Simulation summary

r2SCAN predicts that MgNiGe [Pnma] has a field gradient Vzz (Mg) of -0.90 ×10²¹ V/m², a field gradient's asymmetry (Mg) of 0.50, a quadrupole coupling size (Mg) of 4.32 MHz, a highest NQR line (Mg) of 1.24 MHz, a field gradient Vzz (Ni) of 3.01 ×10²¹ V/m² and a field gradient's asymmetry (Ni) of 0.69.
r2SCAN+rVV10 predicts that Rb$_2$LiBaBr$_5$ [Cmc2$_1$, orthorhombic] has a field gradient Vzz (Li) of 0.086 ×10²¹ V/m², a field gradient's asymmetry (Li) of 0.36, a quadrupole coupling size (Li) of 0.083 MHz, a highest NQR line (Li) of 0.043 MHz, a field gradient Vzz (Ba) of 6.19 ×10²¹ V/m² and a field gradient's asymmetry (Ba) of 0.93.